First-principles data

According to r²SCAN+rVV10, a (110)-oriented surface of Zn3Zr2 [Fdd2] (7.7 Å thick layer) has an average DOS within approximately ±0.2 eV of the Fermi level of 0.887 states/eV per atom.

At the r²SCAN level, a (110)-oriented surface of MgS3Y2 [I4/mmm] (10.7 Å thick layer) shows an average DOS within approximately ±0.2 eV of the Fermi level of 0.343 states/eV per atom.

At the GGA-PBEsol level, a (001)-oriented slab of GeNb (~10 Å thick) shows an average DOS within approximately ±0.2 eV of the Fermi level of 0.516 states/eV per atom.

According to GGA-PBEsol, a (100)-oriented surface of Br2Cl4Cs2V [I4/mmm] (11.0 Å thick layer) has an average DOS within approximately ±0.2 eV of the Fermi level of 0.821 states/eV per atom, a spin polarization around the Fermi energy of 100 % and a largest local spin magnetic moment μ_spin of 1.099 Bohr magnetons.

At the WC level, a (100)-oriented surface of Ag2Au [Immm] (7.1 Å thick layer) (remark: doubtful) shows an average DOS within approximately ±0.2 eV of the Fermi level of 0.400 states/eV per atom.

At the r²SCAN level, a (110)-oriented surface of Ru2WZn [Fm-3m] (8.6 Å thick layer) shows an average DOS within approximately ±0.2 eV of the Fermi level of 0.579 states/eV per atom.

At the DFT-LDA level, the (0001) surface of Sc3Rh2 [P-3m1] (5.5 Å film) shows an average DOS within approximately ±0.2 eV of the Fermi level of 0.689 states/eV per atom.

According to GGA-PBEsol, the (311) surface of fluorite-type PtSn2 [Fm-3m] (7.8 Å film) has an average DOS within approximately ±0.2 eV of the Fermi level of 0.411 states/eV per atom.